First-principles data

Q: What does r²SCAN give for orthorhombic ZrNb2H6 (zirconium niobium hydride) (Immm)?
A: The root mean square Fermi velocity is 4.53 10⁵ m/s, the plasma frequency for light polarized along a is 4.16 eV, the ω_p,b is 4.24 eV and the unscreened plasma frequency along c is 3.81 eV.

Task: estimate the r²SCAN result for Ni6ZnSb (Fm-3m).
Answer: root mean square Fermi velocity 3.13 10⁵ m/s, plasma frequency for light polarized along a 3.41 eV, ω_p,b 3.41 eV and unscreened plasma frequency along c 3.41 eV

Q: What does r²SCAN give for orthorhombic Ca-Pt-Ga compound CaPtGa4 (Cmcm)?
A: The root mean square Fermi velocity is 7.97 10⁵ m/s, the plasma frequency for light polarized along a is 5.96 eV, the ω_p,b is 4.20 eV and the unscreened plasma frequency along c is 4.96 eV.

Q: What does r²SCAN give for tetragonal Sc-Zr-Sn compound ScZrSn (P4/nmm)?
A: The root mean square Fermi velocity is 3.58 10⁵ m/s, the plasma frequency for light polarized along a is 3.18 eV, the ω_p,b is 3.18 eV and the unscreened plasma frequency along c is 1.43 eV.